Calculated properties

PBE run on Ga₃PAs₂ [P3m1], biaxially strained by +1.5% in the (0001) plane finished: calculated lowest direct bandgap = 0.361 eV